crystal	case	method	remark	thermochemical threshold energy at 0 K [eV]
gas-phase dissociative ionization e⁻ + AsH2(NMe2) → AsH(NMe2) + H⁺ + 2 e⁻	-	PBE0-D3(BJ)//ωB97X-D3(BJ)	not checked against measurements	16.37
gas-phase dissociative ionization e⁻ + AlHMe2 → AlMe2 + H⁺ + 2 e⁻	-	r2SCAN-D4//ωB97X-D3(BJ)	not checked against measurements	17.05
the gas-phase dissociative electron attachment e⁻ + AlCl2(OH) → AlCl(OH)⁻ + Cl	-	CCSD(T)//ωB97X-D3(BJ)	not checked against measurements	3.06
gas-phase dissociative ionization e⁻ + IrCp(SMe2) → Ir(SMe2) + Cp⁺ + 2 e⁻	-	ωB97M-V//ωB97X-D3(BJ)	not checked against measurements; a ground state's spin is unsure	11.73
electron-attachment-induced fragmentation of vapor-phase CFCl into CCl⁻ and neutral F	-	PBE0-D3(BJ)//ωB97X-D3(BJ)	not checked against measurements	3.62
the gas-phase dissociative electron attachment e⁻ + iPr-fmd → (CH3)2CHNCNCH(CH3)2⁻ + H	parent molecule: the neutral radical of the N,N'-diisopropylformamidinato ligand	B2GP-PLYP-D3(BJ)//ωB97X-D3(BJ)	not checked against measurements	1.71
gas-phase dissociative ionization e⁻ + BF3(OMe2) → BF2(OMe2)⁺ + F + 2 e⁻	-	ωB97M-V//ωB97X-D3(BJ)	not checked against measurements	12.31
gas-phase dissociative ionization e⁻ + Mo(Me-amd)2 → Mo(Me-amd)⁺ + Me-amd + 2 e⁻	Me-amd: N,N'-dimethylacetamidinato	r2SCAN-D4//ωB97X-D3(BJ)	not checked against measurements	9.80
gas-phase DEA channel Si(CF3)Cl + e⁻ → SiCl + CF3⁻	-	B2GP-PLYP-D3(BJ)//ωB97X-D3(BJ)	not checked against measurements	1.18
the gas-phase dissociative electron attachment e⁻ + MoOClI → MoClI⁻ + O	-	CCSD(T)//ωB97X-D3(BJ)	not checked against measurements; a large triples correction	4.07
dissociative electron ionisation of an isolated AsHF2 molecule into AsHF⁺, atomic fluorine and 2 outgoing electrons	-	r2SCAN-D4//ωB97X-D3(BJ)	not checked against measurements	14.00
the gas-phase ion-pair formation e⁻ + SiMe2(NH2)2 → SiMe(NH2)2⁺ + CH3⁻ + e⁻	-	B2GP-PLYP-D3(BJ)//ωB97X-D3(BJ)	not checked against measurements	9.29